crystal & symmetry & method & C44 [GPa] & C55 [GPa] & C66 [GPa] \\
\hline
Sr₂MgAu & Amm2 & r2SCAN meta-GGA & 13.0 & 12.0 & 14.0 \\